Calculated properties

With ωB97X-D3(BJ), we obtain for the gas-phase silylation ZrCl4 + SiH4 → Zr(SiH3)Cl3 + HCl a d(Zr–Si) of the new bond in the first product of 2.69 angstrom, a BO_Mayer(Zr–Si) of the new bond in product 1 of 0.97, a Hirshfeld atomic charge of zirconium in product 1 of 0.56 e, a length of the newly formed H–Cl bond in the second product of 1.28 angstrom and a H–Cl Mayer bond order in the second product (new bond) of 0.99.
With ωB97X-D3(BJ), we obtain for gaseous Zr(SiH3)(OMe)3⁻ (doublet, anion of: trimethoxo(silyl)zirconium) an interatomic distance d(Zr-Si) of 2.780 angstrom, a centre-to-ligand Zr–O distance of 2.000 angstrom, an O-Zr-O bond angle (min.) of 105 deg, a largest oxygen–zirconium–oxygen bond angle of 139 deg, a minimum bond angle θ(O–Zr–Si) of 88 deg and a maximum O-Zr-Si angle of 138 deg.
Calculations on the homogeneous gas-phase silylation step ZrCl4 + SiHCl3 → Zr(SiCl3)Cl3 + HCl with ωB97X-D3(BJ) yield a d(Zr–Si) of the new bond in the first product of 2.64 angstrom, a BO_Mayer(Zr–Si) of the new bond in product 1 of 0.79, a Hirshfeld atomic charge of zirconium in product 1 of 0.50 e, a length of the newly formed H–Cl bond in the second product of 1.28 angstrom and a H–Cl Mayer bond order in the second product (new bond) of 0.99.